Computed values

crystal, symmetry, functional, result
LiBaMnSb2, "I-4m2, No. 119", DFT (r2SCAN), computed energy gap 0.00 eV
Na2CdSe2, "Pbcn, No. 60", DFT (r2SCAN), E_f -1.06 eV/atom